Computed values

Q: What does DFT (PBE) give for the (100) surface plane of D022 TaAl3 (7.7 Å thick)?
A: The N(E) within ~0.2 eV of EF is 0.524 states/eV per atom.

Task: estimate the DFT (PBEsol) result for the (11-20) surface plane of PbSnSeTe [R3m] (6.6 Å thick).
Answer: γ_surf 0.4 J m⁻²

Q: What does DFT (r2SCAN) give for the (100) surface plane of D023 HfAl3 (3.9 Å thick)?
A: The electron work function is 4.1 eV.

Q: What does DFT (PBEsol) give for Y2Sc2Ga3N7 [Imm2] (remark: doubtful)?
A: The electron effective mass m* is 0.61 m0.